The band of the symmetric Sn-H stretch of SnH3 bonded to Ge (one mode per cell) at the reacting site after the step SnH4(g) → SnH3* + H* (at the two atoms of one dimer (bare Ge and bare Ge)) on (2×1) Si(001) with H termination everywhere else (2.4 nm² cell) was studied in DFT (PBEsol) (remark: the product may have lower forms), where its average length of the stretching bonds equals 1.716 Å.